Calculated properties

[DFT (r2SCAN)] amorphous In-Zn oxide (In:Zn = 2:1), Zn atom (bonded to 4 O; 3.68 Å from the defect) at an O vacancy (charge 0; the missing O was bonded to 3 In; nearest metals In at 1.6 Å, In at 2.0 Å, In at 2.3 Å, In at 3.6 Å and In at 3.6 Å) (remark: not checked against measurements; a learned potential made the glass; it may ionize in a larger cell; with the core hole its sign may differ): initial-state Zn 1s core-level shift (CLS) from the mean Zn binding energy in the defect-free film = 0.01 eV, Zn 1s BE shift (initial state only, same atom, defective minus pristine) = 0.08 eV
[transition-state theory on HSE06-D3(BJ)//r²SCAN+rVV10] methylated a-SiO2 (SiOCH model) with 2.8 Si-CH3 and 1.4 OH per nm², isopropanol adsorbed, 1.45 nm² cell, gas at 10 Pa (remark: not checked against measurements; one patch of a glass that a learned potential made; the slab may have a lower form): log10 of the equilibrium site occupancy (fraction of sites) by the intact molecule at 250 °C, neglecting reactions = -5.4
[r²SCAN+rVV10] YF3(010), reaction Y(hfac)* + 2 F* → Y vacancy + YF2(hfac)(g) at a top Y atom (originally bonded to 8 F), 1.66 nm² cell (remark: not checked against measurements): energy change on desorption of the etch product = 6.05 eV
[HSE06 on r²SCAN geometries] a-In–Ga–Zn–O with cation ratio In:Ga:Zn = 1:3:2, Ga atom (bonded to 4 O; to 6 O without the defect; 2.22 Å from the defect) at an O vacancy (charge 0; the missing O was bonded to 2 In, 1 Ga and 1 Zn; nearest metals In at 1.8 Å, In at 1.9 Å, Ga at 2.2 Å, Zn at 2.5 Å and Ga at 3.6 Å) (remark: such values missed their lab check; a learned potential made the glass): NQCC C_Q for Ga-71 = 27.7 MHz
[HSE06 on r²SCAN geometries] heavily doped GaAs (F-43m) with 3.12% substitution of As by Ge ([Ge] = 6.9×10²⁰ cm⁻³), periodic array of neutral dopants, at the undoped r2SCAN lattice, no spin-orbit coupling (remark: not checked against measurements): Fermi level position below the valence band maximum of the undoped host at the same hole concentration with a jellium background = 0.232 eV
[DFT-PBEsol] Co (#194), suspended (0001)-oriented film, 1.78 nm in thickness,, 9 atomic layers, 300 K, current along [1-100] (remark: not checked against measurements): conductance per unit width in the ballistic limit = 26.2 G₀/nm, Sharvin conductance per unit area = 1.14 ×10¹⁵ S/m², ballistic conductance per unit area normalised by its bulk value = 1.05, conductivity normalised by its bulk value at the same constant τ = 1.07, majority-spin ballistic conductance fraction G_maj/(G_maj + G_min) = 42 %
[harmonic transition-state theory on RPBE//rev-vdW-DF2] SiBr3I(ads) → SiBr2I(ads) + Br(ads) on Si-terminated C54-phase TiSi2(111) (remark: the reactant is unbound in this method, so this means little): 200 °C forward rate constant, log10(k/s⁻¹) = 7.5, 300 °C forward rate constant, log10(k/s⁻¹) = 8.4, 400 °C forward rate constant, log10(k/s⁻¹) = 9.0
[HSE06 ΔSCF on r²SCAN+rVV10 geometries] bare β-Ga2O3 (010) surface, surface Ga atom (bonded to 3 O, and to O of the adsorbate; 0.1 Å below the adsorbate-free surface's top heavy atom) beside the adsorbed product of the step MoO2Cl2 → MoO2Cl* + Cl*, coverage 0.73 per nm² (remark: its lab check passed, but had no case like this; the surface is metastable, as it has a lower form; the product may have lower forms): binding energy offset of the gallium 2p3/2 photoemission peak from the substrate's own peak = -0.16 eV
[transition-state theory on rev-vdW-DF2//r²SCAN+rVV10 (no better than guessing on published processes)] bare TiN(100) vs. amorphous SiO2 (4.1 OH nm⁻²), initial uptake of MoCl5 after the inhibitor acetylacetone (enol) (100 Pa; a layer with a one-molecule gap in each cell wherever it stays), precursor at 10 Pa (remark: this method missed its lab check on sticking probabilities; first steps on ideal surfaces, not a film's selectivity; one patch of a glass that a learned potential made; the slab has a lower form; this approach missed its lab check on selectivity; uptake on SiO2 may be too low; uptake on TiN(100) may be too high): log10 of the uptake rate on TiN(100) over that on SiO2 at 250 °C = 2.0, log10 of the uptake rate on TiN(100) over that on SiO2 at 400 °C = 2.5, log10 of the uptake rate on TiN(100) over that on SiO2 at 550 °C = 2.8
[PBEsol + Boltzmann transport] Ag (Fm-3m): λ_mfp at 295 K, from ρλ/ρe-ph = 52.4 nm, current-weighted mean electron scattering length λ_mfp at 295 K = 53.9 nm
[r²SCAN-D4//ωB97X-D3(BJ)] gas-phase dissociative electron attachment e⁻ + PH2(OMe) → PH(OMe)⁻ + H (remark: not checked against measurements): reaction threshold energy from thermochemistry at 0 K = 2.43 eV
[r²SCAN molecular dynamics] bare W(100) slab, one impact of a neutral 25 eV He atom, incident along the normal, on a line that passes 0.35 Å from W 1.5 Å below the top and 1.87 Å from W 3.1 Å below the top, slab at 0 K (remark: one trajectory, not a mean): kinetic energy of the retained atoms at the end of the 94 fs run = 0.98 eV, ΔPE at the last time step (94 fs) = 1.49 eV, dissipated energy E_diss from damping that mimics the surrounding solid (end of run, 94 fs) = 0.18 eV
[rev-vdW-DF2//r²SCAN+rVV10] bare ruthenium(0001), reaction Ru(EtCp)2 → C14H17Ru* + H* (by C-H scission; Ru(EtCp)2 = bis(ethylcyclopentadienyl)ruthenium) at a full inhibitor layer of 3-hexyne (bound by hexyne → C6H9* + ½ H2; 3.2 per nm²), 1.57 nm² cell (remark: not checked against measurements; an unconfirmed saddle): ETS relative to the separated reactants = 1.48 eV, activation barrier from the adsorbed state = 2.14 eV, change in transition-state energy due to the inhibitor (inhibited − uninhibited, most favorable site on each) = 3.31 eV
[CCSD(T)//ωB97X-D3(BJ)] gaseous IrMeF3, name: trifluoro(methyl)iridium (remark: not checked against measurements; a ground state's spin is unsure): AIE = 9.57 eV, electron affinity at the fixed neutral geometry = 3.28 eV, EA_adiab = 3.88 eV
[HSE06-D3(BJ)//r²SCAN+rVV10] HfF4(100) plus one HfF4 unit, reaction Hf(CH3)3* + F* → HfF(CH3)3(g) at the added Hf atom (originally bonded to 6 F), 1.52 nm² cell (remark: not checked against measurements): energy change on desorption of the etch product = 1.66 eV
[hybrid DFT (HSE06)] hexagonal La2O3 (P-3m1), Mn on La's site, net spin 4 μB at charge 0 and 5 μB at charge -1: mass-weighted structural difference ΔQ = (Σ mi ΔR_i²)^½ between charge states 0 and -1 = 9.18 amu^½ Å, ΔR_max between charge states 0 and -1 = 0.83 Å
[DFT-PBEsol] fcc Cu Σ3(111)[1-10] symmetric tilt GB (coherent twin) with O solute, 1.51 solute atoms per nm² (remark: the same calculation in r2SCAN missed its lab check): solute segregation energy from its most stable site in bulk Cu to the most favourable segregation site (negative for exothermic segregation) = -0.09 eV
[scalar-relativistic CCSD(T)] an isolated pair of neutral Zr and La atoms, lowest electronic state found, relative to the separate atoms (remark: not checked against measurements): E_int at R = 0.35 Å = 8573.1 eV, E_int at R = 0.4 Å = 5890.8 eV, E_int at R = 0.45 Å = 4233.5 eV, E_int at R = 0.5 Å = 3139.9 eV, E_int at R = 0.6 Å = 1796.7 eV, E_int at R = 0.7 Å = 1042.9 eV
[hybrid DFT (HSE06)] Si, carbon–aluminum complex (C_i–Al_Si), charge 0, spin 1/2, about C2v symmetry, nucleus: Si with 3 Si at 2.33 to 2.34 Å and 1 Al at 2.35 Å, 3.51 Å from the atom with the most spin, mean of 2 alike (remark: the isotropic part lacks core polarization): ²⁹Si principal hyperfine coupling constant (smallest in magnitude) = -32.2 MHz, intermediate-magnitude principal value of the ²⁹Si hyperfine tensor = -32.7 MHz, largest-magnitude principal value of the ²⁹Si hyperfine tensor = -47.6 MHz
[rev-vdW-DF2] bare Cu2O(111), ordered monolayer of the amine C12H27N (R-NH2 → RNH2*, R = dodecyl), 4.84 molecules per nm², 3 per cell (remark: this kind of calculation missed its lab check; such changes were mostly too negative; a non-stoichiometric surface may be more stable; not every molecule is bonded to the surface; includes a rearrangement of the surface): work function shift ΔΦ on coating (vacuum-level step, excluding band bending) = -2.41 eV
[PBEsol ΔSCF on r²SCAN+rVV10 geometries] clean (110) surface of molybdenum, C atom (bonded to O and W; one of 3 alike) of intact adsorbed W(CO)6, coverage 0.89 per nm² (remark: its lab check passed, but had no case like this; partly dissociated, with a bond stretched by over 18%): C 1s BE (vs. EF, one-point calibration to experiment) = 286.06 eV
[HSE06 ΔSCF on r²SCAN geometries] a-In-Zn-O (cation ratio In:Zn = 1:3), O atom (neighbours Zn at 1.91 Å (which has 4 O), Zn at 2.06 Å (5 O), Zn at 2.08 Å (4 O), In at 2.15 Å (5 O)), defect-free, quenched sample 1 (remark: not checked against measurements; a learned potential made the glass): XPS chemical shift ΔEb of the O 1s level relative to its mean in the defect-free film = -0.30 eV
[PBE0-D3(BJ)/SMD//B3LYP-D4] aqueous oxidation of the Si-Si bond of SiH(GeH3)(SiH3)-SiH3 (a cluster model of SiGe) by HO2⁻, 3 further explicit waters, etchant at 1 mol/L, multistep oxidation (remark: this method missed its lab check; the vibrations don't confirm a saddle): first transition-state free energy referenced to the reactants at infinite separation (silicon–oxygen bond formation, 25 °C) = 39.3 kJ/mol
[r²SCAN+rVV10] TiCl4 adsorbed on 4H-SiC(0001), with one H on each top Si atom, coverage 1.02 per nm², intact: net QTAIM charge of the adsorbate = -0.01 e, adsorption-induced vacuum level shift = -0.02 eV